Calculated properties

NaYO2 (C2/c) by DD-r2SCANH with spin-orbit coupling → DD-r²SCANH E_g(min. direct) − E_g(fundamental) 0.00 eV